{"formula": "an O vacancy with added N near the interface of amorphous SiO2 on amorphous InGaZnO4", "case": "6.4 Å into the amorphous InGaZnO4 from interface 1", "xc": "hybrid DFT (HSE06)", "remark": "one site in one model; a metastable level; the glass itself may hold the carrier; includes a wider rearrangement of the stack; this method missed its lab check", "ε(+2/+1) − E_VBM, a-InGaZnO₄ [eV]": 2.46, "ε(+1/0) − E_VBM, a-InGaZnO₄ [eV]": 2.07}
{"formula": "defect complex of an oxygen vacancy and an added hydrogen atom near the a-Al₂O₃/a-InGaZnO₄ heterointerface", "case": "0.6 angstroms inside the Al₂O₃ (amorphous) from interface 1", "xc": "HISS", "remark": "one site in one model; one charge is only metastable; the passivant doesn't stay bonded at the defect; its depth differs with its charge; the same calculation in HSE06 missed its lab check", "ε(+3/+1) − E_VBM, a-InGaZnO₄ [eV]": 3.96}